Q: What does LDA give for an atomically thin sheet of ordered Sn0.5Ge0.5STe0.25Se0.75 (under an in-plane biaxial strain of +1.6%) (remark: doubtful)?
A: The E_vac − E_F is 5.93 eV.